Computed values

Compound & Case & Functional & Remark & Initial-state part of the Sn 3d5/2 shift (relative to Sn bonded to 4 Cl in gaseous SnCl4) [eV] \\
\hline
β-Si3N4(0001) with 6.0 NH2 and 6.0 NH per nm² & Sn atom (bonded to 4 Cl, and to N of the surface) of intact adsorbed SnCl4, coverage 0.67 per nm² & r2SCAN ΔSCF on r2SCAN+rVV10 geometries & not checked against measurements & -2.00 \\